First-principles data

Compound  Symmetry  Case  Functional  Remark  Result
gaseous Al(CF3)  -  name: (trifluoromethyl)aluminium  ωB97M-V//ωB97X-D3(BJ)  -  Al 3s contribution to the orbital from which the electron is removed in vertical ionisation 39 %; Al 3p contribution to the orbital from which the electron is removed in vertical ionisation 23 %; F 2p contribution to the orbital from which the electron is removed in vertical ionisation 12 %; C 2p contribution to the orbital from which the electron is removed in vertical ionisation 12 %; C 2s contribution to the orbital from which the electron is removed in vertical ionisation 8 %; share of the vertical-ionization hole orbital not accounted for by the isolated atoms' occupied shells 5 %
defect of charge +2 consisting of holes self-trapped as a peroxide in amorphous InGaZnO₄ obtained by cooling at 270 kelvin per picosecond  -  on atoms within a few Å of an O site at the top of the valence band, originally bonded to Zn at 1.95 Å, In at 2.10 Å, Ga at 2.12 Å, Ga at 2.13 Å  r²SCAN  a learned potential made the glass; not checked against measurements, and a related check on crystals missed; one site in one model; includes a lasting rearrangement of the glass; the holes would rather be in the valence band  Ec − ε(+2/0) 1.44 eV; ε(+2/0) − Ev -0.12 eV
gaseous AlFCl  -  name: chlorofluoroaluminium  binary-encounter-Bethe (BEB) theory on Hartree-Fock orbitals with an ωB97M-V threshold  not checked against measurements  ⟨σ_ion v⟩ for Maxwellian electrons at kT_e = 2 eV 2.1e-16 m³/s; ⟨σ_ion v⟩ for Maxwellian electrons at kT_e = 3 eV 1.5e-15 m³/s; ⟨σ_ion v⟩ for Maxwellian electrons at kT_e = 5 eV 9.3e-15 m³/s; ⟨σ_ion v⟩ for Maxwellian electrons at kT_e = 10 eV 4.7e-14 m³/s
Rh(CH₂CHCH₂)(CO)(a) → Rh(CO)(a) + CH₂CHCH₂(a), RhAl(110), Al/Rh termination  -  -  rev-vdW-DF2  this method puts whole depositions too far uphill  ΔE of reaction with adsorbates at infinite separation 0.48 eV
monoclinic zirconium dioxide  P2₁/c  silver incorporated on the zirconium sublattice (Ag_Zr)  r²SCAN  the spin is unsure  number of singly occupied orbitals in the +1 charge state 0.0; number of singly occupied orbitals in the 0 charge state 1; number of singly occupied orbitals in the -1 charge state 0.0; number of singly occupied orbitals in the -2 charge state 1; number of singly occupied orbitals in the -3 charge state 0.0; local magnetic moment on the Ag atom in charge state 0, within its PAW sphere 0.31 μ_B
cubic gallium(III) arsenide  F-43m  perfect 0° (screw) dislocation, Burgers vector 1/2⟨110⟩, line along ⟨110⟩, core structure: shuffle set, in the middle of a six-membered ring, dipole array with cores 20 Å apart  r²SCAN  this method missed its lab check  excess core energy per unit length over the most stable r2SCAN core structure 0.039 eV/Å
CHCHO(a) → C₂H₂(a) + O(a) on the Pt(111) facet  -  -  rev-vdW-DF2  -  dTS(C-O), breaking bond 2.12 Å; imaginary frequency of the transition state (magnitude, rigid slab) 337 cm^-1; Bader charge on the adsorbate in the transition state (net) -0.61 e; ZPE correction to Ea,fwd -0.09 eV
zero-bias junction of w-Al₀.₆₇Sc₀.₃₃N(0001) with C-terminated TaC(111) on both sides  -  8 cation planes thick, ordered alloy with zigzag chains of the rarer cation, rock-salt TaC strained to fit the film, abrupt single-domain model, at the interface that the polarization points toward  r2SCAN+rVV10  not checked against measurements  interplanar distance from the film's interfacial cation layer to the nearest electrode plane 2.10 Å; vertical buckling in the electrode's terminating layer at the interface 0.04 Å; electrode Bader charge (half nearest the interface) -5.57 e/nm²; average atoms-in-molecules (AIM) charge q(N) of the film's outermost nitrogen -2.21 e; maximum vertical offset Δz of the film's N from its outermost cations (positive toward the electrode) -0.52 Å